Computed values

When gaseous InH(NEtMe) (name: (ethylmethylamido)hydridoindium) is calculated with G0W0@ωB97X-D3(BJ)//ωB97X-D3(BJ) (remark: not checked against measurements), the binding energy of occupied level 13 (counted from the highest, with levels of like energy grouped) is 19.2 eV, the binding energy of occupied level 14 (counted from the highest, with levels of like energy grouped) is 21.2 eV, the binding energy of occupied level 15 (counted from the highest, with levels of like energy grouped) is 23.9 eV, the binding energy of occupied level 16 (counted from the highest, with levels of like energy grouped) is 24.2 eV, the binding energy of occupied level 17 (counted from the highest, with levels of like energy grouped) is 24.2 eV and the binding energy of occupied level 18 (counted from the highest, with levels of like energy grouped) is 27.1 eV.
We ran G0W0@ωB97X-D3(BJ)//ωB97X-D3(BJ) on gaseous Cu(nacnac)(C2H4) (name: (N,N'-dimethyl-2,4-pentanediiminato)(ethylene)copper) (remark: not checked against measurements) and found that its binding energy of occupied level 13 (counted from the highest, with levels of like energy grouped) is 12.5 eV, its binding energy of occupied level 14 (counted from the highest, with levels of like energy grouped) is 13.1 eV, its binding energy of occupied level 15 (counted from the highest, with levels of like energy grouped) is 13.6 eV, its binding energy of occupied level 16 (counted from the highest, with levels of like energy grouped) is 13.8 eV, its binding energy of occupied level 17 (counted from the highest, with levels of like energy grouped) is 14.1 eV and its binding energy of occupied level 18 (counted from the highest, with levels of like energy grouped) is 14.4 eV.